Compound & Symmetry & Case & Theory & Remark & Result & experiment \\
\hline
ordered PbSe0.5Te0.5 & I41/amd & (100) slab, slab thickness = 9.4 Å & GGA-PBEsol & - & ionization energy 4.41 eV & - \\
ordered In0.5Ga0.5As0.5Sb0.5 & Cm & (010) slab, slab thickness = 4.3 Å & sX-LDA & - & electron affinity (EA) 3.87 eV & - \\
Fe3Pd2Ni2 & P-1 & - & GGA-PBEsol & - & cell parameter a 3.550 angstrom; b 4.510 angstrom; c lattice constant 5.836 angstrom; mass density 9.718 g/cm³; mean NN distance 2.513 angstrom; average bond length from Pd to its 12 closest atoms 2.589 angstrom & - \\
OsHCl6 & C2/m & point defect Mn_Os, substitution level 1/4 & HSE12 & - & theoretical widest band gap in the vicinity of the Fermi level 0.958 eV; theoretical HOMO-LUMO gap 0.516 eV; total spin magnetic moment of the cell 1 μ_B; largest on-site spin moment 3.119 μ_B & - \\
SrAuAl6 & P4/mmm & - & r²SCAN-L & - & density of electronic states g(E) within roughly 0.4 eV on either side of the Fermi level 0.242 states/eV per atom & - \\
YVO4 & I41/amd & - & GGA-PBEsol & - & cell parameter a 7.108 angstrom; c lattice constant 6.246 angstrom; mass density 4.290 g/cm³; mean NN distance 1.806 angstrom; average bond length from V to its 4 closest atoms 1.710 angstrom & a = 7.12, c = 6.29 Å (zircon), density = 4.22 g/cm³ (298 K) \\
Ga6SbAs5 & P31m & - & DFT-LDA & doubtful: it includes the strain energy of another functional's geometry & formation energy from the elements -0.26 eV atom⁻¹ & - \\
YCoGa & P31m & point defect In_Ga, substitution level 1/9 & BEEF-vdW & doubtful: it includes the strain energy of another functional's geometry & substitution energy E_sub 0.59 eV & - \\